First-principles data

| Compound | Method | Al-Si distance (new bond in the first product) [Å] | Al-Si Mayer bond order (new bond in the first product) | Hirshfeld charge on the Al in the first product [e] | H-C distance (new bond in the second product) [Å] | H-C Mayer bond order (new bond in the second product) |
|---|---|---|---|---|---|---|
| gas-phase silylation reaction Al(CH3)3 + SiH2Cl2 → Al(SiHCl2)(CH3)2 + CH4 | ωB97X-D3(BJ) | 2.44 | 0.80 | 0.51 | 1.10 | 1.00 |